Calculated properties

1T-TaS2 (P-3m1) by RPA@r²SCAN → relative energy vs. the Fmm2 polymorph 24.01 meV per atom